Computed values

[PBEsol] Mn3Fe4 (space group C2/m, #12): electronic DOS in a window of about ±0.2 eV centered on the Fermi energy = 1.313 states/eV per atom, spin polarization ratio near the Fermi energy = 46.97 %, maximum spin magnetic moment on a single atom = 2.084 Bohr magnetons
[HSE12s] CaCoNi2Ga4 (space group R-3m, #166), (11-20) surface, slab thickness = 10.0 Å: electronic DOS in a window of about ±0.2 eV centered on the Fermi energy = 0.461 states/eV per atom
[HISS+SOC] AuBi, film, in (110) orientation,, approx. thickness 10 Å, Ag instead of the outermost Au: electronic DOS in a window of about ±0.2 eV centered on the Fermi energy = 0.467 states/eV per atom
[PBEsol] Ti4Fe5Ga (space group P4/mmm, #123), (101) surface, slab thickness = 5.7 Å: electronic DOS in a window of about ±0.2 eV centered on the Fermi energy = 0.808 states/eV per atom, spin polarization ratio near the Fermi energy = -16.80 %, maximum spin magnetic moment on a single atom = 2.575 Bohr magnetons
[HSE06] LaCoGeN (space group P4/nmm, #129), (100) surface, slab thickness = 5.7 Å: electronic DOS in a window of about ±0.2 eV centered on the Fermi energy = 0.199 states/eV per atom, spin polarization ratio near the Fermi energy = 63.49 %, maximum spin magnetic moment on a single atom = 1.829 Bohr magnetons
[N12] Zr2Al3 (space group Fdd2), (100) surface, 7.2 Å film: electronic DOS in a window of about ±0.2 eV centered on the Fermi energy = 0.844 states/eV per atom
[HSE12s] RhPt (space group I41/amd), (110) surface, 9.5 Å film: electronic DOS in a window of about ±0.2 eV centered on the Fermi energy = 0.959 states/eV per atom
[N12] Sr2Cu (space group I4/mcm, #140): electronic DOS in a window of about ±0.2 eV centered on the Fermi energy = 0.816 states/eV per atom
[LDA] MoPt2Cu (space group P4/mmm): electronic DOS in a window of about ±0.2 eV centered on the Fermi energy = 0.560 states/eV per atom, mean magnitude of the group velocity on the Fermi surface = 5.220 10⁵ m/s
[LDA] YScSb (space group P4/nmm, #129), (100) surface, slab thickness = 4.3 Å: electronic DOS in a window of about ±0.2 eV centered on the Fermi energy = 1.847 states/eV per atom
[PBEsol] La3ZnN, film, in (11-20) orientation,, approximately 11 Å thick, indexed in the ordered unit cell, with Nd on the outermost La sites: electronic DOS in a window of about ±0.2 eV centered on the Fermi energy = 1.426 states/eV per atom, spin polarization ratio near the Fermi energy = 44.34 %, maximum spin magnetic moment on a single atom = 3.211 Bohr magnetons
[optPBE-vdW] Mg8Ag6Sn (space group R-3), (10-11) surface, 12.8 Å film: electronic DOS in a window of about ±0.2 eV centered on the Fermi energy = 0.409 states/eV per atom
[PBEsol] V2AlN (space group R-3m, #166), (11-20) surface, slab thickness = 8.6 Å: electronic DOS in a window of about ±0.2 eV centered on the Fermi energy = 0.861 states/eV per atom
[rMS-RPBEl] HfPtNiIn, (110) film, about 9 Å thick: electronic DOS in a window of about ±0.2 eV centered on the Fermi energy = 0.629 states/eV per atom
[HISS] LaY4Au5 (space group P4/mmm, #123), (110) surface, slab thickness = 5.0 Å: electronic DOS in a window of about ±0.2 eV centered on the Fermi energy = 0.742 states/eV per atom
[r2SCAN] Cu2Al (space group P-3m1, #164): electronic DOS in a window of about ±0.2 eV centered on the Fermi energy = 0.214 states/eV per atom
[PBEsol] Co3Ag (space group P-6m2, #187), (11-20) surface, slab thickness = 7.7 Å: electronic DOS in a window of about ±0.2 eV centered on the Fermi energy = 0.958 states/eV per atom, spin polarization ratio near the Fermi energy = -68.81 %, maximum spin magnetic moment on a single atom = 1.888 Bohr magnetons
[HISS] SrPd2Au4 (space group I4/mmm), (100) surface, 10.4 Å film: electronic DOS in a window of about ±0.2 eV centered on the Fermi energy = 0.206 states/eV per atom
[LDA] Mn2CoSn (space group F-43m), (110) surface, 8.4 Å film (remark: doubtful: the cells may be in different spin or electronic states, so their differences needn't come from the stated change): electronic DOS in a window of about ±0.2 eV centered on the Fermi energy = 1.078 states/eV per atom, spin polarization ratio near the Fermi energy = -21.56 %, maximum spin magnetic moment on a single atom = 3.541 Bohr magnetons
[r2SCAN] VPd2Au (space group R3m, #160), (11-20) surface, slab thickness = 8.3 Å: electronic DOS in a window of about ±0.2 eV centered on the Fermi energy = 0.830 states/eV per atom
[BLYP] CoPdSn2 (space group P-3m1, #164), (10-10) surface, slab thickness = 6.8 Å: electronic DOS in a window of about ±0.2 eV centered on the Fermi energy = 0.666 states/eV per atom
[BEEF-vdW] Fe2Co5Ni2Si (space group P4/mmm, #123): electronic DOS in a window of about ±0.2 eV centered on the Fermi energy = 1.054 states/eV per atom, spin polarization ratio near the Fermi energy = -59.53 %, maximum spin magnetic moment on a single atom = 2.515 Bohr magnetons
[PBEsol] Sc4SiTe3 (space group I4/mmm, #139): electronic DOS in a window of about ±0.2 eV centered on the Fermi energy = 0.462 states/eV per atom, G_Hill = 40.42 GPa, VRH-averaged elastic modulus E = 102.1 GPa, C11 = 184.0 GPa, C12 = 21.46 GPa, C13 = 23.92 GPa
[HSE06] ScHf5C6, film, in (010) orientation,, around 10 Å thick, {110} surface in the parent cubic setting: electronic DOS in a window of about ±0.2 eV centered on the Fermi energy = 0.272 states/eV per atom